## an O vacancy holding one H in amorphous Ga-Zn oxide (Ga:Zn = 5:1), mean over sites
DD-PBE0 results
remark: a learned potential made the glass; not checked against measurements
smallest single-jump barrier for metal-bonded H to form a hydroxyl group, charge state +1: 1.32 eV
Ea,min of a single metal-to-metal H hop, q = +1: 1.56 eV

## TiSi2(131) surface step SiCl2I2(ad) → SiCl2I(ad) + I(ad) (Strukturbericht C54, Si/Ti-terminated, cell edges a < b < c)
harmonic transition-state theory on rev-vdW-DF2 results
remark: this method missed its lab check on barriers; an adsorbate has partly split; it probably has a faster way to split
lg(k_fwd/s⁻¹) at 200 °C: 12.0
lg(k_fwd/s⁻¹) at 300 °C: 12.0
lg(k_fwd/s⁻¹) at 400 °C: 12.0

## the gas-phase dissociation BFI2 → BFI + I
PBE0-D3(BJ)//ωB97X-D3(BJ) results
remark: not checked against measurements
BDE at 0 K: 3.39 eV

## a-Al2O3 with a surface OH coverage of 7.2 per nm², reaction O-H* + GaCl3 → O-GaCl2* + HCl, 1.11 nm² cell, gas at 10 Pa
transition-state theory on r²SCAN+rVV10 results
remark: this method missed its lab check on sticking probabilities; includes a surface proton's move; one patch of a glass that a learned potential made; other bonds change too; the saddle covers only part of the step; the slab has a lower form; with estimated vibrations
Arrhenius activation energy Ea with the adsorbed state as initial state, T = 250 °C: 1.29 eV
log10 A (s⁻¹), reaction from the adsorbed state, 250 °C: 11.8
log10 of the rate constant from the adsorbed state in s⁻¹ at 250 °C: -0.6

## Si(100)-(2×1), with one Cl on each dimer atom, then modified (Cl replaced by F: 1.7 per nm²), recoil ejection of F from the surface, kick along the outward normal to the F atom, which has 1 F-Si bond to the surface and lies 0.44 Å below the highest atom, 1.18 nm² cell at 0 K
HSE06 on r²SCAN geometries results
remark: the same calculation in r2SCAN missed its lab check on differences between elements' cohesive energies
energy required to fully detach neutral F without re-optimisation of any atomic positions: 5.64 eV

## thermal ALD of RhSi on Si-terminated MnP-type RhSi(011) (axes b < a < c) from RhF6, then SiCl4, then H2, doses: 10 Pa for 2 s then 100 Pa for 10 s then 100 Pa for 10 s, with 5 s purges
a mean-field microkinetic model on RPBE//rev-vdW-DF2 (worse than guessing on published processes) results
remark: this model missed its lab check; saturation is unsure, as dense layers rebuild the surface; no growth of RhSi; that may be false, as this functional puts deposition too far uphill
net areal density of Rh atoms added per cycle at 200 °C: -0.013 atoms/nm²
net areal density of Si atoms added per cycle at 200 °C: -0.013 atoms/nm²

## Se + Tl system (two neutral atoms in free space), lowest electronic state found, spin-unrestricted
scalar-relativistic r²SCAN results
⟨S**2⟩ at r = 0.8 Å: 0.76
⟨S**2⟩ at r = 0.9 Å: 0.75
⟨S**2⟩ at r = 1 Å: 0.75
⟨S**2⟩ at r = 1.1 Å: 0.75
⟨S**2⟩ at r = 1.2 Å: 0.75
⟨S**2⟩ at r = 1.3 Å: 0.75

## Rh (Fm-3m), In on Rh's site at the 1/2⟨110⟩ edge dislocation, Burgers vector 1/2⟨110⟩, line along ⟨112⟩, glide plane (111), one defect per 9.3 Å of line
r²SCAN on PBEsol geometries results
remark: this method missed its lab check in other metals
binding energy to the dislocation (positive = attractive): 0.69 eV

## surface reaction Mo(NH3)Cl4(ads) → Mo(NH2)Cl4(ads) + H(ads) on the Mo/N-terminated (001) plane of β-Mo2N
optB88-vdW//rev-vdW-DF2 results
remark: this method puts whole depositions too far uphill
energy of reaction with all species adsorbed separately: -0.13 eV

## amorphous oxide with a metal composition of In:Ga:Zn = 4:1:1, O atom (bonded to 3 In and 1 Zn; 2.46 Å from the defect) at an O vacancy holding two H (charge +2; as one H on metal and a hydroxyl; the missing O was bonded to 3 In and 1 Ga; nearest metals In at 2.2 Å, In at 2.2 Å, In at 2.3 Å, Ga at 2.4 Å and In at 3.1 Å)
LAK on r²SCAN geometries results
remark: such values missed their lab check; a learned potential made the glass
¹⁷O quadrupole coupling C_Q (eQV_zz/h): 3.27 MHz

## Te + Hf system (two neutral atoms in free space), lowest electronic state found, relative to the separate atoms
scalar-relativistic r²SCAN results
remark: not checked against measurements
interaction energy at a separation of 0.4 Å: 8200.5 eV
interaction energy at a separation of 0.45 Å: 5642.6 eV
interaction energy at a separation of 0.5 Å: 4006.8 eV
interaction energy at a separation of 0.6 Å: 2174.9 eV
interaction energy at a separation of 0.7 Å: 1241.8 eV
interaction energy at a separation of 0.8 Å: 731.3 eV

## CuAu-type In0.5Ga0.5As, As self-interstitial, In and Ga in alternate (001) planes (the real alloy is mostly random), charge +1
DFT (r2SCAN) results
remark: such values missed their lab check; one k-point can split like atoms by about 0.3 eV
As 3d binding energy shift relative to defect-free bulk in the initial-state approximation (single atom 1.2 Å from the defect centre): 0.62 eV
As 3d binding energy shift from the defect-free crystal in the initial-state approximation, for one atom 2.8 Å from the defect centre (lower value of 2 site types at this distance): 0.19 eV
initial-state As 3d core-level binding energy shift relative to the pristine crystal for an atom 2.8 Å from the defect center (higher value of 2 inequivalent site types at that distance): 0.58 eV
As 3d binding energy shift relative to defect-free bulk in the initial-state approximation (single atom 2.9 Å from the defect centre): 0.46 eV
As 3d binding energy shift relative to defect-free bulk in the initial-state approximation (single atom 3.1 Å from the defect centre): 0.36 eV
As 3d binding energy shift relative to defect-free bulk in the initial-state approximation (single atom 4.6 Å from the defect centre): 0.21 eV

## gas-phase reaction Nb(nPr)F4 → NbF4 + nPr
a collision-limit estimate on CCSD(T)//PBE0-D3(BJ) results
remark: not checked against measurements
upper bound on log10(k∞/s⁻¹) at 200 °C: -5.1
upper bound on log10(k∞/s⁻¹) at 300 °C: -0.7
upper bound on log10(k∞/s⁻¹) at 400 °C: 2.4

## amorphous oxide with a metal composition of In:Ga:Zn = 1:1:2, Zn atom (bonded to 4 O; 2.51 Å from the defect) at interstitial H (charge +1; as a hydroxyl; nearest metals Zn at 2.2 Å, Zn at 2.5 Å, In at 2.6 Å, In at 2.8 Å and In at 2.8 Å)
DFT (r2SCAN) results
remark: not checked against measurements; a learned potential made the glass; without the cell's charged background, about 0.2 eV higher per unit of positive charge; with the core hole its sign may differ
initial-state Zn 1s core-level shift (CLS) from the mean Zn binding energy in the defect-free film: 0.03 eV
initial-state chemical shift of the Zn 1s XPS binding energy from the same atom's defect-free value: 0.33 eV

## the gas-phase ion-pair formation e⁻ + InMe(OSiH3) → In(OSiH3)⁺ + CH3⁻ + e⁻
PBE0-D3(BJ)//ωB97X-D3(BJ) results
remark: not checked against measurements
minimum energy thermochemically required for the reaction at 0 K: 9.77 eV

## additional iridium atom in the amorphous Ta75Si25 matrix, relaxed from the largest voids, mean over sites
DFT (r2SCAN) results
remark: this method missed its lab check; a learned potential made the glass; single hops understate the barrier to diffusion
lowest single-hop migration barrier: 1.18 eV
solution energy at the saddle point of the lowest-barrier hop, relative to bulk Ir: 0.99 eV